Task: estimate the PET-OMat-S (machine-learned potential) result for Cu2CdSiSe3Te in Cm.
Answer: G<sub>Hill</sub> 22.43 GPa, VRH-averaged elastic modulus E 59.32 GPa, VRH Poisson's ratio 0.323, longitudinal wave speed c<sub>L</sub> in a polycrystal 3.989 km/s, aggregate shear-wave velocity V<sub>S</sub> 2.042 km/s and Θ<sub>D</sub> (elastic) 234.8 K